WC gives a neutral Si vacancy (next to 1 Nb, 4 Si and 3 Ti) in TiNbSi4 (C2/m) (36-atom cell) a density of electronic states g(E) within roughly 0.4 eV on either side of the Fermi level of 0.354 states/eV per atom.
r²SCAN0 gives MgGa2HfO6 (R3) a calculated VBM–CBM gap of 6.6 eV.
Experimentally, BaGa2Se4 (Cccm) has a density of 4.78 g/cm³ (SrAl2Se4 type, directly measured density). r²SCAN predicts that BaGa2Se4 (Cccm) has a lattice parameter a of 6.301 Å, a length of lattice vector b of 11.40 Å, a lattice parameter c of 11.46 Å, a crystal density of 4.780 g cm⁻³, an average nearest-neighbor distance of 2.553 Å and an average distance from Ga to its 4 nearest neighbors of 2.426 Å.
r²SCAN gives v(W)[0] (site 2 of 2) in RhIr₂W (Amm2, #38) (simulation box of 32 atoms) an average outward movement of the atoms coordinating the defect site of 0.003 Å and a maximum host-atom displacement of 0.040 Å.